Simulation summary

ordered Hf$_{1.5}$Ti$_{0.5}$Sn in Fmm2, in the Hf$_{3}$TiGe$_{2}$ lattice
functional: PET-OMat-S (machine-learned potential)
lowest optical phonon at the zone centre (negative if imaginary): 52.20 cm⁻¹

Cs$_{2}$CaCd$_{2}$S$_{4}$ in C2/m, uniaxially strained by -2.4% along [100]
functional: DFT (PBEsol)
lowest optical phonon at the zone centre (negative if imaginary): 41.96 cm⁻¹
mean electronic relative permittivity: 4.885
long-wavelength refractive index (mean over directions): 2.210

NiGaP in F-43m, in the NiAlP lattice
functional: SOGGA11
lowest optical phonon at the zone centre (negative if imaginary): 222.8 cm⁻¹

Sc$_{3}$As$_{2}$S in P-3m1, (0001) in-plane biaxial strain of +1.2%
functional: DFT (PBEsol)
lowest optical phonon at the zone centre (negative if imaginary): 121.0 cm⁻¹